Compound, Symmetry, Method, Cell volume per atom [Å3/atom]
Ca2Pd4SiGeBi2, Amm2, BEEF-vdW, 22.6